According to GGA-PBE, AlGa2P3O12 (C2) has a V/N of 13.6 Å^3/atom.
At the PET-OMat-S (machine-learned potential) level, Sc2AlN3 (Cmc2_1) shows a V/N of 12.5 Å^3/atom.